Simulation summary

| compound | space group | system | method | remark | result | experimental value |
|---|---|---|---|---|---|---|
| titanium germanide (TiGe₂) | Cmcm, #63 | (010)-oriented surface | DFT-PBEsol | - | surface energy γ 1.43 J m⁻² | - |
| Na₂As₇Te₁₂ | C2/m, #12 | compare: mixture | RPBE against the same mixture relaxed again | - | RPBE formation energy with respect to the mixture of competing phases 92 meV per atom | - |
| Ag4CdHf2OF12 | C2/m | - | r2SCAN+rVV10 | - | ρ 6.82 g cm⁻³; decomposition energy (negative if stable) 67 meV per atom; atomization energy per atom 4.70 eV atom⁻¹ | - |
| Cs₂GeTeS₂ | C2/m, #12 | - | r2SCAN+rVV10 | - | ρ 4.00 g cm⁻³; decomposition energy (negative if stable) 29 meV per atom; atomization energy per atom 3.40 eV atom⁻¹ | - |
| Zr₃Fe₅Al intermetallic | P6₃/mmc, #194 | - | DFT-r2SCAN | - | cell volume per atom 15.2 A^3/atom | - |
| thallium indium zirconium oxide (Tl₃InZr₂O₁₀) | Pmn2₁, #31 | - | DFT-HSE06 | - | theoretical electronic band gap 1.87 eV | - |
| Zn18GaHf5Zr15N40 | P1 | - | DFT-r2SCAN | - | incompressibility 186 GPa | - |
| Tb2Co7B3 | P6/mmm | - | DFT-r2SCAN | 4f moments left out | magnetic moment per atom 0.47 Bohr magnetons per atom | saturation moment per atom 0.883 μB |